Simulation summary

Calculations on RbMoBr₃Cl₃ (Cm, no. 8) with r²SCAN+U+rVV10 shifted to the HSE06 gap yield a long-wavelength index of refraction of 2.35, an ε$_{inf}$ of 5.54, a real part of the complex refractive index at 589 nm of 2.28, a long-wavelength Δn of 0.356, a Δn at 589 nm of 0.744 and a direct absorption onset at α = 1 μm⁻¹ of 1.21 eV. Calculations on TiVZn (P2$_{1}$/m) with r²SCAN yield a heat of formation of -0.1 eV per atom.